DFT results

BLYP predicts that TaAg2Al5 [I4/mmm] has a DOS within ~0.2 eV of EF of 0.321 states/eV per atom. DFT-PBEsol gives Sc2PdAg [Fm-3m] a lowest ω_opt(Γ) (< 0 if imaginary) of 65.92 cm⁻¹. hybrid DFT (HSE06) gives VCo [Pm-3m] (uniaxially strained by -1.5% along [111]) a computed band gap of 0.00 eV. PBEsol+DMFT gives VAu6Li [P4/mmm] (same cell size and shape as VAu6Cu) a maximum PM-phase persistent d-shell moment of 3.271 Bohr magnetons and a largest equal-time local magnetic moment of any d shell of 3.440 Bohr magnetons. hybrid DFT (HSE06) gives HfTaSeTe3 [Pm] (-1% equibiaxial strain in (001)) a computed band gap of 0.00 eV. r²SCAN-L gives BaFePtO6 [P-31c] (ferromagnetic) a DOS within ~0.4 eV of EF of 0.499 states/eV per atom, an electron spin polarization in an energy window around EF of 26.75 % and a highest spin moment of any atom of 2.045 Bohr magnetons. rSCAN gives W3CrO12 [Cm] a computed lowest direct bandgap of 1.424 eV. DFT (LDA) predicts that Cs2PdHgBr6 [I4/mmm] (-3% uniaxial strain along [100], other dimensions held) has a computed lowest direct bandgap of 1.283 eV. r²SCAN+D3(BJ) gives MgAu2F12 [P-4m2] a formation energy of -1.43 eV per atom. MACE-MPA-0 (machine-learned potential) gives Sr2Ni2SnSi3 [Cm] (uniaxially strained by +0.75% along [100]) a mean atomic volume of 20.2 Å³ per atom. rev-vdW-DF2 gives HfTaSnSe6 [P3m1] a formation energy of -0.79 eV per atom. vdW-DF2 predicts that Ru2NiAl3 [P4/mmm] (+1.6% strain along [001], no Poisson relaxation) has a DOS within ~0.2 eV of EF of 0.534 states/eV per atom. HSE06@PBE gives AuCl3 [P21/c] (+3% biaxial strain in the (001) plane, other dimensions held) a computed band gap of 2.55 eV. PET-OMat-S (machine-learned potential) gives PbCdSn2Te4 [Imma] (remark: without LO-TO splitting) a highest phonon wavenumber at q = 0 (without LO–TO splitting) of 110 cm⁻¹. DFT (r2SCAN) gives Sc2BiSe [R3m] a DOS within ~0.2 eV of EF of 0.604 states/eV per atom and an average band velocity magnitude at EF of 3.190 10⁵ m/s. hybrid DFT (HSE06) gives NaBSe2 [I-42d] (same cell size and shape as AgBSe2) a computed band gap of 3.61 eV. BEEF-vdW predicts that Pt2Ni9Ge [I4/mmm] (I4/mmm order with 67% unlike pairs) (remark: doubtful: it includes the strain energy of another functional's geometry) has a ΔE relative to the P4/mmm configuration of 0.565 meV per atom. hybrid DFT (HSE06) predicts that Mg2LaZnAs3 [P63/mmc] (same cell size and shape as Mg2LaZnP3) has a computed band gap of 0.83 eV. rVV10 gives Ge2H8NO2P [P21/c] (remark: doubtful: it relaxed to a cell whose proportions differ from the given one's by over 8%; without LO-TO splitting) a highest phonon wavenumber at q = 0 (without LO–TO splitting) of 3093 cm⁻¹. DFT-PBEsol predicts that CdZnS2 [P3m1] (-2% equibiaxial strain in (0001)) has a mean atomic volume of 21.4 Å³ per atom. DFT (r2SCAN) gives NaClF6 [R-3m] a mean atomic volume of 13.8 Å³ per atom. hybrid DFT (HSE06) gives HfZrIr2Co2Cd2 [P-4m2] a formation energy of -0.27 eV per atom. DFT (r2SCAN) predicts that BaIn4O7 [Pmmn] has a formation energy of -1.97 eV per atom. LAK predicts that KBa2BiO5 [Immm] (-0.5% biaxial strain in the (010) plane) has a mean atomic volume of 19.2 Å³ per atom. WC gives BeCd3SeTe3 [Amm2] a hole eff. mass (directional harmonic avg.) of 0.192 m_e. EAM (force field) predicts that Pt3PdNi4 [P4mm] has a mean atomic volume of 12.7 Å³ per atom. optB88-vdW+SOC predicts that CoPd5 [Cmmm] (under 7.5 GPa pressure) has a DOS within ~0.2 eV of EF of 1.410 states/eV per atom, a highest spin moment of any atom of 2.042 Bohr magnetons and a largest single-atom μ_orb (magnitude) of 0.122 Bohr magnetons. MS2 predicts that InAlPSb [Pmc21] has a hole eff. mass (directional harmonic avg.) of 0.271 m_e. r²SCAN+SOC gives BaPdSb [P63/mmc] a mean atomic volume of 30.2 Å³ per atom. hybrid DFT (HSE06) predicts that TaIr [Cmcm] has a lowest ω_opt(Γ) (< 0 if imaginary) of 116.8 cm⁻¹. DFT-PBEsol predicts that InGaZnO4 [R3m] ([11-20], [1-100] shear strain component = +4.5%) (remark: doubtful) has a hole eff. mass (directional harmonic avg.) of 1.025 m_e. CHGNet 0.3.0 (machine-learned potential) predicts that KMnVF6 [P312] has a mean atomic volume of 16.9 Å³ per atom.